| Compound | Space group | Theory | Volume [Å³/atom] |
|---|---|---|---|
| Al$_{4}$SeS$_{3}$H$_{4}$ | P1, triclinic | rVV10 | 19.6 |